[hybrid DFT (HSE06)] bixbyite In2O3 (space group Ia-3), Na on In's site, charge -1, spin 1/2, on the In site with 6 O at a mean 2.18 Å, about C1 symmetry, nucleus: Na with 6 O at 2.29 to 2.48 Å, part of the defect, 2.48 Å from the atom with the most spin (remark: this charge is never the stable one; the isotropic part lacks core polarization): isotropic ²³Na HFCC = -3.50 MHz, ²³Na axial hyperfine parameter b (with A∥ = a + 2b) = 1.74 MHz